Calculated properties

| Crystal | Space group | Functional | Result |
|---|---|---|---|
| Ba2 Lu1 O5 | P2/c | DFT (r2SCAN) | calculated smallest valence-to-conduction band separation at the same k-point 0.18 eV |
| LaAg3Sb2 | P-3m1 | PET-MAD, harmonic, on a structure that the potential relaxed and DFT didn't | frequency of the softest zone-centre optic mode with a machine-learning interatomic potential (negative when imaginary) 55 cm⁻¹; ML-potential frequency of the top Gamma-point phonon excluding the LO shift 141 cm⁻¹; MLIP-predicted frequency of the softest cell-doubling mode (negative for an unstable mode) 6 cm⁻¹; frequency of the most unstable phonon mode with a machine-learned interatomic potential (negative, or 0 if all modes are stable) 0 cm⁻¹; highest phonon wavenumber calculated with a machine-learning force field 154 cm⁻¹; mean phonon frequency ⟨ω⟩ (MLIP) 86 cm⁻¹ |
| Al1 Ti2 V1 | P4/mmm | DFT (r2SCAN) | volume 16.1 Å3/atom |
| Co7 Fe2 O16 Si3 | R3m | DFT (r2SCAN) | mass density 5.25 g/cm³; ΔE vs. competing phases 56 meV/atom; cohesive energy (E_coh) 5.45 eV per atom |